Simulation summary

At the PBEsol level, Co$_{6}$Nb$_{6}$Ta (R$\bar{3}$m) shows a density of states within about 0.4 eV of the Fermi level of 1.061 states/eV per atom, a shear modulus (Hill average) of 108.2 GPa, a Young's modulus (Hill average) of 281.3 GPa, an elastic constant C11 of 401.6 GPa, an elastic constant C12 of 135.4 GPa and an elastic constant C13 of 158.8 GPa.
At the r2SCAN level, Pd$_{3}$S$_{2}$ (R32) shows a lattice constant a of 6.173 Å, a lattice constant c of 7.808 Å, a density of 7.412 g/cm³, a mean distance to the nearest neighbour of 2.435 Å and a shortest distance between two atoms of 2.435 Å.
According to r2SCAN, a (110)-oriented L21 AlCu$_{2}$Sc surface (8.7-Å-thick slab) has a density of states within about 0.2 eV of the Fermi level of 0.523 states/eV per atom.
According to vdW-DF3-opt2, a (11$\bar{2}$0)-oriented SnInSc$_{4}$C$_{2}$ surface (P$\bar{6}$m2) (6.6-Å-thick slab) has a work function of 3.13 eV.